Pd4Pt2Ge3 (Amm2, no. 38) by GGA-PBEsol (remark: doubtful: it includes the strain energy of another functional's geometry) => energy of mixing from Pt2Ge and Pd2Ge in the P-62m structure -29.65 meV/atom